First-principles data

When La2O3 (P-3m1) is measured, the band gap is 6.0 eV (indirect, approximate). HSE06@PBE predicts that hexagonal La2O3 has a theoretical band gap of 5.8 eV.